- HfZr2Ti5N4 [Pmm2], Sn substituting for Ti (site 4 of 4), 1 in 15: SCAN+rVV10 (remark: doubtful: it includes the strain energy of another functional's geometry) substitution energy 3.48 eV
- Zn4Ni3 [P6_3/m]: DFT-PBEsol density of states within about 0.4 eV of the Fermi level 0.571 states/eV per atom
- Ag3Al5 [P2/m], neutral Ag-on-Al antisite (next to 4 Ag and 8 Al), 32-atom cell: DFT-PBEsol density of states within about 0.4 eV of the Fermi level 0.314 states/eV per atom
- TaMo [P4mm], neutral N interstitial, 24-atom cell: DFT-r2SCAN largest shift of a host atom 0.264 Å